Q: What does r2SCAN give for CsKBeBr₄ (space group #11)?
A: The r2SCAN-calculated gap in the absence of spin-orbit effects is 5.44 eV.

Q: What does r2SCAN give for Y4Cu3O4S4 (space group I-42m)?
A: The bare conduction-electron plasma energy E_p is 1.49 eV, the lowest unscreened intraband plasma energy over electric-field directions is 0.83 eV, the lowest plasmon excitation energy is 0.88 eV, the width of the transparent window on the high-energy side of the plasmon is 0.87 eV, the solar absorptance of an opaque sample is 80 % and the VLT (10 nm film) is 87 %.

Q: What does r2SCAN give for ScGa₂AlS₆ (space group #15)?
A: The valence-band hole effective mass at an angle of 14° to a is 0.57 m0, the effective mass of holes at 14° to the ab-plane normal is 2.3 m0 and the hole effective mass along b is 3.8 m0.

Q: What does r2SCAN+rVV10 shifted to the HSE06 gap give for Ba₃GeO (space group #74)?
A: The refractive index n_a at 589 nm is 2.97, the real part of the refractive index for E ∥ b at 589 nm is 3.34 and the real part of the refractive index for E ∥ c at 589 nm is 3.73.